We ran PBE0-D3(BJ)//ωB97X-D3(BJ) on the gas-phase dissociative ionization e⁻ + GeHMeCl → GeMeCl⁺ + H + 2 e⁻ (remark: not checked against measurements) and found that its thermochemical threshold energy at 0 K is 10.52 eV.

We ran CCSD(T)//ωB97X-D3(BJ) on the gas-phase ion-pair formation e⁻ + InMeF2 → InF2⁻ + CH3⁺ + e⁻ (remark: not checked against measurements) and found that its thermochemical threshold energy at 0 K is 9.34 eV.

When the gas-phase dissociative electron attachment e⁻ + WS3 → WS2⁻ + S is calculated with ωB97M-V//ωB97X-D3(BJ) (remark: not checked against measurements), the thermochemical threshold energy at 0 K is 2.01 eV.

We ran CCSD(T)//ωB97X-D3(BJ) on SnCl(OH)2⁺ formation from gas-phase SnCl2(OH)2 (e⁻ + SnCl2(OH)2 → SnCl(OH)2⁺ + Cl + 2e⁻) (remark: not checked against measurements) and found that its thermochemical threshold energy at 0 K is 11.96 eV.